Computed values

Crystal, Symmetry, System, Theory, Remark, Result
SiO2 on the polar faces of 4H-SiC (model 3), -, Si atom (bonded to 1 H at 1.48 Å and 3 C at 1.89 to 1.91 Å; 0.6 Å into the 4H-SiC from the interface at the Si face (0001) of 4H-SiC) in a stack, PBEsol ΔSCF on HSE06 geometries, atoms' shifts narrowly missed their lab check; one small model of the interface; the frozen core made Si's shifts 12% too large in test molecules, core-level Si 2p binding-energy shift (relative to the mean line inside the 4H-SiC) -0.07 eV; initial-state part of the Si 2p shift (relative to the mean line inside the 4H-SiC) -0.31 eV; final-state (screening) part of the Si 2p shift (relative to the mean line inside the 4H-SiC) 0.24 eV
the reaction AlHI2* → AlHI* + I* on Al-terminated θ-CuAl2(001), -, -, rev-vdW-DF2, this method missed its lab check, activation barrier from the adsorbed reactant 0.16 eV; energy of the transition state relative to the gas-phase reactant -1.87 eV
gas-phase ion-pair formation e⁻ + Si(vinyl)Cl3 → Si(vinyl)Cl2⁺ + Cl⁻ + e⁻, -, -, ωB97M-V//ωB97X-D3(BJ), not checked against measurements, thermochemical threshold energy at 0 K 8.22 eV
"HfO2 + 3.12 at.% Ca (cation basis), orthorhombic Pbca, antipolar, with 1.56% of O sites empty to balance the dopant charge", -, "on a (111) polar-phase template at -3% epitaxial strain, in its own energetically favored orientation, one Hf31CaO63 quasirandom configuration", PBEsol, not checked against measurements, computed band gap (counting any defect levels) 3.90 eV
gas-phase dissociative ionization e⁻ + AlMe(OSiH3) → AlMe⁺ + SiH3O + 2 e⁻, -, -, CCSD(T)//ωB97X-D3(BJ), not checked against measurements, thermochemical threshold energy at 0 K 12.14 eV
non-crystalline In-Zn oxide of metal composition In:Zn = 1:3, -, "O atom (of a hydroxyl; neighbours Zn at 2.16 Å (which has 4 O), In at 2.25 Å (5 O), Zn at 2.26 Å (5 O); H at 0.974 Å; 0.97 Å from the defect) at interstitial H (charge +1; as a hydroxyl; nearest metals Zn at 2.2 Å, Zn at 2.3 Å, In at 2.7 Å, In at 2.8 Å and Zn at 2.9 Å)", r2SCAN, such values missed their lab check; a learned potential made the glass, quadrupole coupling C_Q of ¹⁷O -5.52 MHz; field-gradient asymmetry η 0.26
non-crystalline In-Ga oxide of metal composition In:Ga = 3:1, -, "O atom (bonded to 4 In at 2.09 to 2.48 Å), defect-free quenched configuration #4", r2SCAN, such values missed their lab check; a learned potential made the glass, quadrupole coupling C_Q of ¹⁷O 3.45 MHz; field-gradient asymmetry η 0.71
first transition state in the aqueous cleavage of the Si-O bond of Si(OSiH3)3-OH (a cluster model of SiO2) by F⁻ with NH4⁺, -, "3 further explicit waters, etchant at 1 mol/L, its parts already together, associative path; at this point: Si-F forms", ωB97M-V/SMD//B3LYP-D4, -, Si-O Wiberg bond order (bond to the leaving group) 0.74; intrinsic atomic orbital charge on the central Si 1.89 e; intrinsic atomic orbital charge on the leaving O -0.88 e; Si-F Wiberg bond order (forming bond) 0.20
cyclo-C(CHC)CH(O)CHCCCH adsorption structure on Ru(10-11), -, -, rev-vdW-DF2, this method missed its lab check, "formation energy (against CH4(g), H2O(g) and H2(g)) 7.48 eV"
hydroxylated α-cristobalite SiO2(101) with 4.9 single silanols per nm², -, "reaction O-H* + Ru(EtCp)(dmpd) → O-Ru(dmpd)* + EtCpH (first ligand exchange; dmpd = 2,4-dimethylpentadienyl), 1.63 nm² supercell", RPBE//r2SCAN+rVV10, r2SCAN+rVV10 missed its lab check on barriers, "activation barrier (from the adsorbed state) 1.68 eV; transition-state energy (relative to the separated reactants) 1.85 eV; reverse barrier (from the adsorbed products) 0.40 eV; overall barrier (largest rise from any state to a later one, desorption included) 1.85 eV"
CH3Cl_ads → CH3_ads + Cl_ads on silicon-terminated TaSi2(10-12), -, -, RPBE//rev-vdW-DF2, a structure isn't fully relaxed, energy of the transition state relative to the gas-phase reactant 1.05 eV
c-silicon, -, "point defect Ag_{Si}, charge 0, spin 1/2, about Cs symmetry, nucleus: Si with 3 Si at 2.33 to 2.35 Å and 1 Ag at 2.47 Å, with the most spin, mean of 2 alike", DD-PBE0 on HSE06 geometries, "not the lowest state that a search found; not HSE06's ground state; may be spin-contaminated; sensitive to the k-mesh; rough, as it's sensitive to the k-mesh; the isotropic part lacks core polarization", isotropic ²⁹Si hyperfine coupling a -93.9 MHz; axial ²⁹Si hyperfine coupling b (A∥ = a + 2b) -28.3 MHz
one Ta atom on defect-free freestanding single-layer 1H-WS2, -, -, rev-vdW-DF2 on r2SCAN+rVV10 geometries, not checked against measurements; assumes that the spin changes freely; a lower state that displaces an atom of the sheet isn't counted, barrier to pass through the sheet from its deepest site 2.66 eV
"InGaZnO4 (amorphous, low density, 4.75 g/cm³)", -, "O atom (bonded to 2 In and 1 Ga at 1.84 to 2.08 Å), defect-free quenched configuration #2", r2SCAN with semicore states, such values missed their lab check; a learned potential made the glass, quadrupole coupling C_Q of ¹⁷O 4.74 MHz
H⁻ production by DEA to gas-phase InH(NH3) with In(NH3) as the neutral fragment, -, -, r2SCAN-D4//ωB97X-D3(BJ), not checked against measurements, thermochemical threshold energy at 0 K 1.83 eV
hydroxylated anatase TiO2(001) (4.7 nm⁻² terminal OH) with 3.1 nm⁻² adsorbed HCl, -, "reaction HCl(g) → HCl(surface, split or whole), 1.28 nm² supercell", HSE06//r2SCAN+rVV10, not checked against measurements, mean reaction energy (from zero up to this coverage) -0.76 eV; mean reaction energy (from 1.6 per nm² up to this coverage) -0.78 eV
clean RuAl(110), -, "surface Al atom (bonded to 6 Ru and 3 Al, and to 2 C of the adsorbate; 0.1 Å below the adsorbate-free surface's top heavy atom) beside intact adsorbed (benzene)(1,3-cyclohexadiene)ruthenium, at a coverage of 1.00/nm²", PBEsol ΔSCF on r2SCAN+rVV10 geometries, "its lab check passed, but had no case like this; partly dissociated, with a bond stretched by over 18%; its calibration, in a metal, may not carry over; at best metastable, as a reacted form is lower", "core-level Al 2p3/2 binding energy (from the Fermi level, calibrated to one measured line) 72.17 eV"
gaseous Mo(iPrCp)2H2, -, name: dihydridobis(isopropylcyclopentadienyl)molybdenum, binary-encounter-Bethe (BEB) theory on Hartree-Fock orbitals with an ωB97M-V threshold, not checked against measurements; Hartree-Fock's electronic state may differ from DFT's, total electron-impact ionization cross section at 50 eV 41.7 Å²; total electron-impact ionization cross section at 70 eV 43.9 Å²; total electron-impact ionization cross section at 100 eV 42.6 Å²; total electron-impact ionization cross section at 200 eV 33.6 Å²; total electron-impact ionization cross section at 500 eV 19.6 Å²; total electron-impact ionization cross section at 1000 eV 11.9 Å²
gas-phase reaction W(CO)5(NMe3) → W(CO)4(NMe3) + CO, -, -, a collision-limit estimate on r2SCAN-D4//PBE0-D3(BJ), not checked against measurements, log10 of an upper bound on the high-pressure rate constant in s⁻¹ (200 °C) -0.9; log10 of an upper bound on the high-pressure rate constant in s⁻¹ (300 °C) 2.6; log10 of an upper bound on the high-pressure rate constant in s⁻¹ (400 °C) 5.1
"unsupported monoclinic θ-Al2O3(010) film (C2/m, 12 cation layers)", -, "hkl relative to a 11.8 Å × 2.9 Å × 5.6 Å cell, unpassivated", r2SCAN+rVV10, this method missed its lab check, change from the bulk in the spacing between cation layers 1 and 2 (counted from the face with the higher vacuum level) 15.0 %; change from the bulk in the spacing between cation layers 2 and 3 (counted from the face with the higher vacuum level) -5.4 %; change from the bulk in the spacing between cation layers 3 and 4 (counted from the face with the higher vacuum level) 3.5 %; change from the bulk in the spacing between cation layers 4 and 5 (counted from the face with the higher vacuum level) -1.3 %; change from the bulk in the spacing between cation layers 5 and 6 (counted from the face with the higher vacuum level) 0.8 %; change from the bulk in the spacing between cation layers 6 and 7 (counted from the face with the higher vacuum level) -0.4 %
manganese at the Σ9 (114)[1-10] symmetric tilt grain boundary in bcc molybdenum, -, 1 solute atom per 0.84 nm², r2SCAN, this method missed its lab check, segregation energy from a substitutional site in bulk Mo (negative if bound) (most stable site) -0.61 eV
gaseous AlCl3(NCMe), -, name: (acetonitrile)trichloroaluminium, B2GP-PLYP-D3(BJ)//ωB97X-D3(BJ), not checked against measurements, vertical ionization energy 10.47 eV; adiabatic ionization energy 9.88 eV; vertical electron affinity 0.13 eV; adiabatic electron affinity 1.18 eV; anion vertical detachment energy 2.79 eV
RuCl2 + F channel of gas-phase RuFCl2 dissociation, -, -, CCSD(T)//ωB97X-D3(BJ), not checked against measurements, bond dissociation energy at 0 K 3.26 eV
zinc-blende InAs, F-43m, C on As's site, r2SCAN+rVV10 with HSE06 band edges, this method missed its lab check, highest stable charge 0.00 e; lowest stable charge -1 e